2H-CuAlO2 (P63/mmc), (11-20) surface, 4.3 Å film / DFT-PBEsol / electron affinity: 3.33 eV
CaSn (0 1 0) (Cmcm), slab thickness = 11.3 Å / DFT (LDA) / mean distance to the nearest neighbour: 3.041 Å / distance between the film's outermost nuclei: 8.433 Å / shortest distance between two atoms: 2.901 Å
PbSi5 (P3m1), Ga substituting for Pb, 1 in 4 / DFT (LDA) / density of states within about 0.4 eV of the Fermi level: 0.113 states/eV per atom
AlGa3N2P2 (Cm), O-for-N substitution (next to 4 Ga), substituted fraction x = 1/8 / DFT-PBEsol / substitution energy: -1.43 eV
MgCdAl4O8 (F-43m) / HSE06@PBE / calculated widest gap near the Fermi level: 5.346 eV / calculated gap between filled and empty levels: 5.346 eV
In2N5Sc3 (C2/m), Pb-for-Sc substitution (site 1 of 2), substituted fraction x = 1/9 / DFT-PBE / substitution energy: 6.76 eV
trigonal Te (10-11) (P3121), slab thickness = 15.8 Å / rSCAN (remark: doubtful: the cells may differ in a second way, such as a distortion that only some of them made, so their differences needn't come from the stated change) / work function: 4.75 eV; vs expt.: Te (hexagonal, P3121): work function = 4.95 eV
HfZrSe4 (P21/m), sheet, 1 layer / PBE+D3(BJ) / cleavage energy: 0.44 J/m²